Computed values

FrSe4Y [P4/nbm, tetragonal]
functional: r2SCAN+rVV10
nearest neighbours (Se–Se): 2.40 Å
nearest neighbours (Y–Se): 2.98 Å
nearest neighbours (Fr–Se): 3.74 Å